DFT results

PET-OMat-S (machine-learned potential) gives hexagonal MoB2 (molybdenum diboride) (P63/mmc, hexagonal) (in the CrB2 lattice) a min. optical phonon freq. at Γ (imag. as negative) of 136.1 1/cm. PBEsol+SOC gives trigonal LiRuF6 (P312, trigonal) a net spin moment of 0.37 μB/atom. DFT-LDA gives tetragonal Ag3TiAl4 (P4/mmm, tetragonal) a DOS near E_F (about ±0.2 eV) of 0.441 states/eV per atom. rev-vdW-DF2 predicts that TaZrCGe (P-6m2) has a DOS near E_F (about ±0.2 eV) of 0.541 states/eV per atom. TASK gives rhombohedral YWN3 (R3c, rhombohedral) (-3% uniaxial strain parallel to [11-20]) a calculated bandgap of 1.83 eV. HSE06 hybrid DFT predicts that K2TlVSe4 (I-42m) (+1% uniaxial strain along [001]) (remark: without LO-TO splitting) has a highest phonon wavenumber at q = 0 (without LO–TO splitting) of 380 1/cm. GGA-PBEsol predicts that monoclinic Ba2CaO3 (C2/c, monoclinic) (remark: without LO-TO splitting) has a highest phonon wavenumber at q = 0 (without LO–TO splitting) of 552 1/cm. HSE06 hybrid DFT predicts that orthorhombic Sr3PbS4 (Pmmm, orthorhombic) has a calculated direct gap E_g,dir of 2.974 eV.